Mg8S4Se3Te (P3m1) (+1.5% biaxial strain in the (0001) plane) was studied in DFT (PBE), where its strain normal to the (0001) plane equals -1.150 %. Within HSE03, Cs₄F₁₂HgNi₃ (R3̄m, no. 166) is found to have a calculated band gap of 3.98 eV.